Calculated properties

Compound & Symmetry & Theory & Mixing energy relative to Cu$_2$CdGeS$_2$Se$_2$ and Ag$_2$CdGeS$_2$Se$_2$ in the Fmm2 structure [meV/atom] \\
\hline
CuAgCdGeS2Se2 & C2 & PBEsol & -0.137 \\